HSE06 gives the oxygen self-interstitial in C-type Y2O3 (charge -1, spin 1/2, about C1 symmetry, nucleus: Y with 7 O at 2.29 to 2.40 Å, 2.36 Å from the atom with the most spin) (remark: this charge is never the stable one; the isotropic part lacks core polarization) an A_iso(⁸⁹Y) of 3.05 MHz and an anisotropic ⁸⁹Y hyperfine parameter b (A∥ = a + 2b) of -0.41 MHz.